Computed values

crystal & space group & functional & volume-normalized absorption cross section of a small nanosphere in water (400–700 nm) [μm²/μm³] & volume-normalized absorption cross section of a small nanosphere in water (700–1350 nm) [μm²/μm³] \\
\hline
La2Se5 & Cmcm & r2SCAN+rVV10 & 32 & 1.8 \\
Pt & I4/mmm & r²SCAN & 11 & 1.4 \\
Co3 La1 Sn2 & P6$_3$/mmc, no. 194 & r²SCAN & 20 & 5.6 \\
Cu1 Ni3 & Cmmm, no. 65 & r²SCAN & 18 & 3.6 \\
P1 Se1 Y2 & R$\bar{3}$m, no. 166 & r²SCAN & 9.3 & 25 \\
La4 N1 Ni2 & C2/m, no. 12 & r²SCAN & 18 & 6.3 \\
Nb1 Ta2 Zn1 & P4/mmm, no. 123 & r²SCAN & 12 & 3.9 \\
In1 Sc2 Se1 & R3m, no. 160 & r²SCAN & 22 & 6.8 \\
La7GeBi2N2 & I4/mmm & r2SCAN+rVV10 & 14 & 11 \\
Ag1 In12 Mg3 & P4/mmm, no. 123 & r²SCAN & 3.9 & 0.96 \\
Ca5Rh3 & P63/mcm & r²SCAN & 22 & 6.6 \\
Ge3 Ru4 Sc1 & I4/mmm, no. 139 & r²SCAN & 8.9 & 5.6 \\
Ga2 Pd1 Ru1 & Fm$\bar{3}$m, no. 225 & r²SCAN & 18 & 7.5 \\
LaNi3Al2 & P6/mmm & r²SCAN & 19 & 5.3 \\
SrYPt2 & Pmn21 & r²SCAN & 15 & 6.2 \\
Al1 Mg2 Sc3 & P4/mmm, no. 123 & r²SCAN & 21 & 5.1 \\